DFT results

Task: estimate the r²SCAN+SOC result for Au3SnBiSb (Cmcm, No. 63).
Answer: density of states within about 0.4 eV of the Fermi level 0.409 states/eV per atom

Task: estimate the optB88-vdW result for Ta5CN4 (P-6m2, No. 187).
Answer: density of states within about 0.4 eV of the Fermi level 0.309 states/eV per atom

Task: estimate the r2SCAN result for an indium atom occupying a scandium lattice site (In_Sc) (site 1 of 3) in Sc5Ti3N8 (R-3m, No. 166) (10% In).
Answer: density of states within about 0.4 eV of the Fermi level 0.261 states/eV per atom

Q: What does HSE06 give for Hf2TiNbSi8 (C222, No. 21)?
A: The density of states within about 0.4 eV of the Fermi level is 0.199 states/eV per atom.

Task: estimate the GFN1-xTB (tight binding) result for a tin atom occupying a silicon lattice site (Sn_Si) (site 5 of 8) in GeSi4C2 (Cm, No. 8) (1 in 24).
Answer: density of states within about 0.4 eV of the Fermi level 0.202 states/eV per atom

Q: What does PBEsol give for a cobalt atom occupying an iron lattice site (Co_Fe) in Y2FeZnC (P4/mmm, No. 123) (1 in 6)?
A: The density of states within about 0.4 eV of the Fermi level is 0.475 states/eV per atom.

Q: What does M06-SX give for MgCd2Ga (Cmcm)?
A: The density of states within about 0.4 eV of the Fermi level is 0.240 states/eV per atom.

Task: estimate the PBEsol result for Ti4WRu3 (P4/mmm, No. 123).
Answer: density of states within about 0.4 eV of the Fermi level 0.546 states/eV per atom

Q: What does r2SCAN give for a neutral native magnesium interstitial (Mg_i) in SrMg8Zn4 (C2/m, No. 12) (26-atom cell)?
A: The density of states within about 0.4 eV of the Fermi level is 0.332 states/eV per atom.

Task: estimate the HSE06 result for a neutral zinc-on-silver antisite (Zn_Ag) (14-fold site) in RhAg3Zn4 (P4/mmm, No. 123) (32-atom cell).
Answer: density of states within about 0.4 eV of the Fermi level 0.212 states/eV per atom

Task: estimate the r2SCAN result for Ti4Zn (Fmmm, No. 69).
Answer: density of states within about 0.4 eV of the Fermi level 1.148 states/eV per atom

Task: estimate the r²SCAN+SOC result for Sr2Pt3Ga4Sn (P-4m2, No. 115).
Answer: density of states within about 0.4 eV of the Fermi level 0.439 states/eV per atom